Simulation summary

## H/Si(110) at 1 ML on top Si sites, with an excess of 6.4 H per nm², recoil ejection of SiH3 from the surface, kick along the outward normal to the group SiH3 as a whole, which has 1 Si-Si bond to the surface and whose Si lies 1.36 Å below the highest atom, 1.25 nm² cell at 0 K
r2SCAN results
remark: on a coarse k-mesh that may miss the band edges
calculated slab band gap before the recoil: 2.18 eV